Calculations on the (010) surface of C54 TiSi2 (space group Fddd) (10.3 Å film) with DFT (PBEsol) yield a density of states within about 0.2 eV of the Fermi energy of 0.544 states/eV per atom. Calculations on Ge substituting for In in Zr2InC MAX phase (space group P63/mmc) (1 in 8) with DFT (PBEsol) yield a ΔE$_{sub}$ of -0.34 eV.